Ta7Mo (Cmmm), -0.8% biaxial strain in the (010) plane; EAM (force field); volume per atom: 17.5 A^3/atom
Cd4S2SeTe (R3m, no. 160); HSE06; volume per atom: 28.6 A^3/atom
HfZrMoIr (F-43m); optB88-vdW; volume per atom: 17.8 A^3/atom
CuPt3Cd8 (Pm-3m, no. 221); PET-OMAD-S (machine-learned potential); volume per atom: 20.8 A^3/atom
BaSr2SnC (P4/mmm, no. 123); HSE06; volume per atom: 31.5 A^3/atom
Cs4Sn4Br5Cl7 (Pm, no. 6); PET-OMAD-S+D3(BJ) (machine-learned potential); volume per atom: 30.7 A^3/atom
K2CaMgAs2 (P-4m2, no. 115); PBEsol; volume per atom: 29.2 A^3/atom
MoPd4 (I4/m, no. 87), (001) biaxial strain, ε = +3%; LDA; volume per atom: 14.5 A^3/atom
δ-Pd2Al3 (P-3m1, no. 164), (11-20) biaxial strain, ε = -1%; HSE06; volume per atom: 15.7 A^3/atom
AuInS2 (R-3m, no. 166); r²SCAN; volume per atom: 23.8 A^3/atom
Ca2PdH4 (I4/mmm); MACE-MPA-0 (machine-learned potential); volume per atom: 12.7 A^3/atom
Zr3Mn2Pd (P4/mmm, no. 123); BLYP; volume per atom: 17.7 A^3/atom